First-principles data

Neutral interstitial lithium in monoclinic Li2NiCuO4 in P2/m, monoclinic (32-atom supercell, referenced to the pure elements) was studied in DFT (LDA) (remark: doubtful: it includes the strain energy of another functional's geometry), where its energy of formation equals -2.16 eV.
A neutral gallium vacancy (site 6 of 6) in triclinic Ga6PAs2Sb3 in P1, triclinic (24-atom supercell, referenced to the pure elements) was studied in DFT-r2SCAN, where its energy of formation equals 2.69 eV.
Within rev-vdW-DF2, a neutral selenium vacancy (site 2 of 8) in trigonal TaTi2SnSe8 in P3m1, trigonal (36-atom supercell, referenced to the pure elements) (remark: doubtful: it includes the strain energy of another functional's geometry) is found to have an energy of formation of 0.61 eV.
A neutral zinc vacancy (8-fold site) in tetragonal Mg5CuZn4 in P4/mmm, tetragonal (40-atom supercell, referenced to the pure elements) was studied in DFT-PBEsol, where its energy of formation equals 0.41 eV.
Within r2SCAN+rVV10, a neutral Pb-on-Po antisite in PbPo in Fm-3m (32-atom cell, Po-rich) is found to have an energy of formation of 2.61 eV.
A neutral carbon vacancy (next to 3 Mo and 3 Ta) in trigonal TaNbMo2C2 in P3m1, trigonal (24-atom supercell, referenced to the pure elements) was studied in DFT (LDA) (remark: doubtful: it includes the strain energy of another functional's geometry), where its energy of formation equals 2.73 eV.
A neutral palladium antisite on the silicon site in tetragonal BaPdSnSi2 in I4mm, tetragonal (25-atom supercell, referenced to the pure elements) was studied in DFT-PBEsol, where its energy of formation equals 0.15 eV.
A neutral boron vacancy in tetragonal B2AsP in P-4m2, tetragonal (32-atom supercell, referenced to the pure elements) was studied in PBEsol+D3 (remark: doubtful: it includes the strain energy of another functional's geometry), where its energy of formation equals 3.17 eV.
A neutral Se vacancy (site 2 of 3) in Y6CSe5 in C2/m (36-atom cell, from the pure elements) was studied in PET-OMat-S (machine-learned potential), where its energy of formation equals 3.99 eV.
A neutral Zn-on-Ti antisite (site 2 of 2) in Ti3Pt2PdZnIn2 in Amm2 (27-atom cell, from the pure elements) was studied in DFT-HSE06 (remark: doubtful: it includes the strain energy of another functional's geometry), where its energy of formation equals 0.98 eV.
A neutral hafnium vacancy in monoclinic Mg3Hf2TaN6 in C2/m, monoclinic (36-atom supercell, referenced to the pure elements) was studied in DFT-r2SCAN, where its energy of formation equals 5.45 eV.
Within r2SCAN+SOC, a neutral bismuth antisite on the yttrium site in rhombohedral LaYBiTe in R3m, rhombohedral (52-atom supercell, referenced to the pure elements) (remark: doubtful: it includes the strain energy of another functional's geometry) is found to have an energy of formation of 2.96 eV.
A neutral La interstitial in LaInF6 in Fm-3m (32-atom cell, from the pure elements) was studied in DFT (LDA) (remark: doubtful: it includes the strain energy of another functional's geometry), where its energy of formation equals -1.64 eV.
Neutral interstitial selenium in monoclinic PbCd5S3Se3 in Cm, monoclinic (36-atom supercell, referenced to the pure elements) was studied in DFT-HSE06, where its energy of formation equals 1.13 eV.
A neutral tin vacancy in monoclinic Au5Sn2Sb2 in C2/m, monoclinic (27-atom supercell, referenced to the pure elements) was studied in r2SCAN+SOC (remark: doubtful: it includes the strain energy of another functional's geometry), where its energy of formation equals 0.64 eV.
A neutral Al-on-Ni antisite in Pt3NiAl5 in P3m1 (36-atom cell, from the pure elements) was studied in PET-OMat-S (machine-learned potential), where its energy of formation equals -1.43 eV.
Within r2SCAN+D3(BJ), a neutral tantalum antisite on the hafnium site (site 2 of 2) in a sheet of Hf3TaSe8 (36-atom supercell, referenced to the pure elements) is found to have an energy of formation of 2.09 eV.
Within rMS-RPBEl, a neutral H interstitial in In5Al2N2P5 in Imm2 (28-atom cell, from the pure elements) (remark: doubtful: it includes the strain energy of another functional's geometry) is found to have an energy of formation of 1.72 eV.
The neutral hydrogen interstitial in rhombohedral Hf2Se3 in R-3, rhombohedral (30-atom cell, Se-rich growth conditions) was studied in DFT-r2SCAN, where its energy of formation equals 0.28 eV.
Within DFT-PBEsol, a neutral arsenic antisite on the phosphorus site (next to 4 In) in trigonal In5GaP2As4 in P3m1, trigonal (36-atom supercell, referenced to the pure elements) is found to have an energy of formation of 0.03 eV.
A neutral Ga vacancy (next to 4 Sb) in In2Ga3As3Sb2 in I-4m2 (30-atom cell, from the pure elements) was studied in OFR2 (remark: doubtful: it includes the strain energy of another functional's geometry), where its energy of formation equals 2.60 eV.
A neutral magnesium vacancy (next to 4 Te) in orthorhombic ordered MgS0.25Te0.75 in Pmm2, orthorhombic (32-atom supercell, referenced to the pure elements) was studied in DFT-HSE06 (remark: doubtful: it includes the strain energy of another functional's geometry), where its energy of formation equals 4.53 eV.
Neutral interstitial platinum in hexagonal Pt2BiSb in P-6m2, hexagonal (32-atom supercell, referenced to the pure elements) was studied in DFT-PBEsol, where its energy of formation equals 1.02 eV.
Within DFT-PBEsol, the neutral boron interstitial in trigonal MgZrPd in P31m, trigonal (27-atom supercell, referenced to the pure elements) is found to have an energy of formation of -0.07 eV.